formula; case; theory; remark; result
Ni(CH2CHCH2)2 adsorbate on delta-Ni2Si(100) indexed with b < a < c, Ni termination, precovered with Cl at 5.7 nm⁻²; surface cell area 1.05 nm²; rev-vdW-DF2; -; "net atoms-in-molecules (AIM) charge of the adsorbate 0.03 e; adsorbate-induced work function change -1.04 eV; top harmonic vibrational frequency of the adsorbed species 3133 cm^-1"
Pt(CH3)2(CO)/Pt(111); -; rev-vdW-DF2; -; "net atoms-in-molecules (AIM) charge of the adsorbate 0.13 e; Δφ on adsorption at 1.29 nm² per adsorbate -0.44 eV; top harmonic vibrational frequency of the adsorbed species 3058 cm^-1"
Hf/N-terminated HfN(100) with adsorbed CH3CH; -; rev-vdW-DF2; -; "net atoms-in-molecules (AIM) charge of the adsorbate -0.99 e; Δφ on adsorption at 1.03 nm² per adsorbate 0.41 eV; top harmonic vibrational frequency of the adsorbed species 2888 cm^-1"
tin(IV) dimethylamide adsorbed on the bare (100) surface of Cu; not dissociated, surface concentration 0.99E14 cm-2; r2SCAN+rVV10; "partly dissociated, with a bond stretched by over 18%; at best metastable, as a reacted form is lower in r2SCAN+rVV10"; "net QTAIM charge of the adsorbate -0.55 e; work function shift upon adsorption -0.64 eV"
atomic I adsorbed on Ir(111) precovered with 1.9 (MeCp) per nm²; 1.61 nm² cell; rev-vdW-DF2; -; "net atoms-in-molecules (AIM) charge of the adsorbate -0.05 e; adsorbate-induced work function change -0.15 eV; top harmonic vibrational frequency of the adsorbed species 112 cm^-1"
CH3CHOH on N(CH3)2/Mo(110) at a precoverage of 4.5 N(CH3)2/nm²; surface cell area 1.12 nm²; rev-vdW-DF2; the layer rearranges into a higher form than its reference, and a lower one may exist; "net atoms-in-molecules (AIM) charge of the adsorbate -0.54 e; adsorbate-induced work function change -0.13 eV; top harmonic vibrational frequency of the adsorbed species 3494 cm^-1"
CH2CHCH adsorbed on the Al(CH3)-precovered (5.9 nm⁻²), Al/Rh-terminated RhAl(110) surface; surface cell area 1.01 nm²; rev-vdW-DF2; "the layer rearranges into a higher form than its reference, and a lower one may exist; an adsorbed state may be short-lived"; "net atoms-in-molecules (AIM) charge of the adsorbate -0.28 e; adsorbate-induced work function change -0.14 eV; top harmonic vibrational frequency of the adsorbed species 3122 cm^-1"
AlEt3 adsorbed on fluorinated rutile TiO2(110), with 5.2 terminal F and 5.2 bridging F per nm²; not dissociated, surface concentration 0.87E14 cm-2; r2SCAN+rVV10; "the gap nearly closes, so it's sensitive to the cell and method; the surface is metastable, as it has a lower form; at best metastable, as a reacted form is lower in r2SCAN+rVV10"; "net QTAIM charge of the adsorbate 0.49 e; VL shift upon adsorption -1.35 eV; unsigned net spin moment of the adsorbate by Hirshfeld population analysis 0.46 μB"